DFT results

gallium zinc oxide (amorphous, 5 Ga per 1 Zn), Ga atom (bonded to 4 O; 3.02 Å from the defect) at an O vacancy with one H 2.2 Å away (charge -1; as H on metal; the missing O was bonded to 2 Ga and 1 Zn; the metals nearest to the vacant site are Ga at 1.4 Å, Ga at 1.6 Å, Zn at 2.4 Å, Ga at 2.7 Å and Zn at 3.1 Å) by r2SCAN (remark: such values missed their lab check; a learned potential made the glass; metals trap two of the electrons) → quadrupole coupling C_Q of ⁷¹Ga -6.4 MHz, field-gradient asymmetry η 0.64